First-principles data

compound; symmetry; functional; remark; formation energy per atom [eV atom⁻¹]
Au4Zn2Al; I4/mmm, tetragonal; HSE; doubtful: it includes the strain energy of another functional's geometry; -0.23
ordered AlP0.25Sb0.75; R3m, rhombohedral; PET-OMAD-S (machine-learned potential); -; -0.17
ordered Mg0.5Zn0.5S; R3m, rhombohedral; GGA-PBEsol; -; -1.10
PtRh2Zn; Cmmm, orthorhombic; HSE; -; -0.28
ZnTa2N4; Fd-3m, cubic; DFT-LDA; -; -1.36
ordered ScZr0.25Ti0.75In; C2/m, monoclinic; PET-OMat-S (machine-learned potential); -; -0.25
Nb4ZnGeC2; P-6m2, hexagonal; GGA-PBEsol; -; -0.52
RbPN2; Fd-3m, cubic; MACE-MPA-0 (machine-learned potential); -; -0.48
Sr2Pt3Ge; R-3m, rhombohedral; GGA-PBEsol; -; -0.82
W5TiN6; P3m1, trigonal; GGA-PBEsol; -; -0.41
ordered HgBr1.25Cl0.25I0.5; Fmm2, orthorhombic; PBEsol+D3(BJ); doubtful: it includes the strain energy of another functional's geometry; -0.68
AuSnAs; P3m1, trigonal; GGA-PBEsol; -; -0.06
ordered PbCdS0.5Se1.5; Pm, monoclinic; HSE; -; -0.60
ordered Mg0.25Cd0.75S; P-43m, cubic; GGA-PBEsol; -; -0.82
TaNbTi2C2; P3m1; MACE-MPA-0 (machine-learned potential); -; -0.64
CdY2Ag; P4/mmm, tetragonal; SG4; -; -0.34